Computed values

1. Pt$_2$Si(101)/ZnSiO$_3$(110) junction: r2SCAN+rVV10 shortest distance across 1.71 Å, interface dipole -0.93 eV
2. TaAs(001)/CuAl$_2$(110) junction: r2SCAN+rVV10 work of separation 1.64 J/m², shortest distance across 2.62 Å, contact potential -0.13 eV
3. film of TiB$_2$(0001) on YFeO$_3$(110): r2SCAN+rVV10 with HSE06 band edges (remark: this method failed a lab check: a barrier's change between two metals on one substrate) electron barrier 0.97 eV, hole barrier 2.66 eV
4. BeO(10$\bar{1}$0)/MnPS$_3$(001) junction: r2SCAN+rVV10 work of separation 0.31 J/m², shortest distance across 3.06 Å, interface dipole 0.07 eV